Simulation summary

crystal & space group & functional & volume per atom [Å³ per atom] \\
\hline
Mg3Rb2GeP4 & C222 & r2SCAN+rVV10 & 25.2 \\
NpBiNa2Se4 & P2/m & r2SCAN+rVV10 & 26.6 \\
MoTa6 & I4/mmm & r2SCAN & 17.6 \\
C14H15ClCuN2O7 & P-1 & r2SCAN+rVV10 & 9.3 \\
W2ZnLa2Ba2O12 & R-3 & r2SCAN & 13.5 \\
Pt8Al2Si & C2/m & r2SCAN & 15.2 \\
CoSc3 & Pnma & r2SCAN & 20.1 \\
Ru3Mn & P6_3/mmc & r2SCAN & 13.5 \\
SnAs2O4 & P2_1/c & r2SCAN & 16.9 \\
LiMgF3 & R3c & r2SCAN & 9.9 \\
ZnFe3Ti2 & P6_3/mmc & r2SCAN & 13.4 \\
C14H23NOSi & P-1 & r2SCAN+rVV10 & 8.4 \\